DFT results

[r2SCAN] orthorhombic TmPdGe₂ (space group Immm, orthorhombic) (remark: 4f moments left out): magnetization M = 0.00 Bohr magnetons per atom
[r2SCAN] cubic ScNi₄Pb (space group F-43m, cubic): magnetization M = 0.00 Bohr magnetons per atom
[r2SCAN] KLiZn2P2 (space group P-3m1): magnetization M = 0.00 Bohr magnetons per atom
[r2SCAN+rVV10] CaSb2 (space group P21/m): magnetization M = 0.00 Bohr magnetons per atom
[r2SCAN] Li2BaO2 (space group P-3m1): magnetization M = 0.00 Bohr magnetons per atom
[r2SCAN+rVV10] CaY2Se4 (space group Cmmm): magnetization M = 0.00 Bohr magnetons per atom
[r2SCAN] orthorhombic HgZn₂F₆ (space group Pmn2₁, orthorhombic): magnetization M = 0.00 Bohr magnetons per atom
[r2SCAN] triclinic La₄Mn₂Fe₂O₁₁ (space group P1, triclinic): magnetization M = 0.00 Bohr magnetons per atom
[HSEsol] Li2AuP (space group Cmcm): magnetization M = 0.00 Bohr magnetons per atom
[PBE] cubic V₆GaSi (space group Pm-3, cubic): magnetization M = 0.13 Bohr magnetons per atom
[r2SCAN+U] rhombohedral Ni₃Mn₅O₁₂ (space group R3, rhombohedral): magnetization M = 0.55 Bohr magnetons per atom
[r2SCAN] orthorhombic Ca₂PdGe (space group Cmcm, orthorhombic): magnetization M = 0.00 Bohr magnetons per atom
[PBE] CdHfO3 (space group R-3): magnetization M = 0.00 Bohr magnetons per atom
[PBE] tetragonal Rb₂NaAgTe₂ (space group P-4m2, tetragonal): magnetization M = 0.00 Bohr magnetons per atom
[r2SCAN] orthorhombic YPt₄Al (space group Cmmm, orthorhombic): magnetization M = 0.00 Bohr magnetons per atom
[r2SCAN] monoclinic Li₃YI₆ (space group C2, monoclinic): magnetization M = 0.00 Bohr magnetons per atom
[r2SCAN+rVV10] K4CrSe2Cl3 (space group P63/mmc) (remark: the magnetic order is undecided): magnetization M = 0.30 Bohr magnetons per atom
[r2SCAN+rVV10] monoclinic Ba₂CuO₂Br₂ (space group P2₁/m, monoclinic) (remark: the magnetic order is undecided): magnetization M = 0.14 Bohr magnetons per atom
[r2SCAN] NaGd(CN2)2 (space group R-3m): magnetization M = 0.00 Bohr magnetons per atom
[r2SCAN] orthorhombic MnCu (space group Pmna, orthorhombic): magnetization M = 0.00 Bohr magnetons per atom
[r2SCAN] orthorhombic DySI (space group Pmmn, orthorhombic) (remark: 4f moments left out): magnetization M = 0.00 Bohr magnetons per atom
[r2SCAN+U+rVV10] trigonal MnTi₂Br₆ (space group P-31m, trigonal): magnetization M = 0.00 Bohr magnetons per atom
[r2SCAN+rVV10] triclinic CuSiB₆S₂ (space group P-1, triclinic): magnetization M = 0.00 Bohr magnetons per atom
[PBE] monoclinic Tl₂Hg₃Te₄ (space group C2/c, monoclinic): magnetization M = 0.00 Bohr magnetons per atom